DFT results

Compound & System & Method & Remark & Lower limit of log10 of the uptake rate on TiSi2(001) over that on SiO2 (150 °C) & Lower limit of log10 of the uptake rate on TiSi2(001) over that on SiO2 (250 °C) & Lower limit of log10 of the uptake rate on TiSi2(001) over that on SiO2 (350 °C) & Upper limit of log10 of the uptake rate on TiSi2(001) over that on SiO2 (150 °C) & Upper limit of log10 of the uptake rate on TiSi2(001) over that on SiO2 (250 °C) & Upper limit of log10 of the uptake rate on TiSi2(001) over that on SiO2 (350 °C) \\
\hline
clean C54 TiSi$_2$(001) versus amorphous SiO$_2$ with 4.1 OH groups per nm² & initial uptake of (benzene)(1,3-cyclohexadiene)ruthenium with no inhibitor, under 10 Pa of precursor & transition-state theory on rev-vdW-DF2//r²SCAN+rVV10 (no better than guessing on published processes) & this method missed its lab check on sticking probabilities; first steps on ideal surfaces, not a film's selectivity; one patch of a glass that a learned potential made; the limits are for a further step that takes 1 s or no time; the slab has a lower form; this approach missed its lab check on selectivity; uptake on SiO2 may be too low; uptake on TiSi2(001) may be too high & 2.7 & 3.2 & 3.6 & 6.0 & 8.6 & 10.3 \\